DFT results

WC gives Mn3Co3Sn2 (space group P-4m2) (-2.4% biaxial strain in the (001) plane) a magnetic moment per atom of 1.40 Bohr magnetons per atom.
GGA-PBEsol predicts that CoGe4Ni2Ti (space group Pm, no. 6) ((100) plane strained biaxially by +1%) has an a-axis lattice constant of 5.387 Å, a unit cell dimension b of 3.619 Å, a lattice parameter c of 5.793 Å, a ρ of 7.570 g/cm^3, an average nearest-neighbor distance ⟨dNN⟩ of 2.381 Å and a minimum first-shell coordination distance d_min of Co of 2.342 Å.
GFN1-xTB (tight binding) gives ordered W0.75Mo0.25Se2 (space group P-6m2, no. 187) (remark: doubtful) a me* of 0.92 mₑ.
GLLB-SC gives trisodium thioantimonite (Na3SbS3) (space group R3c, no. 161) a hole effective mass (harmonic mean over directions) of 1.242 mₑ.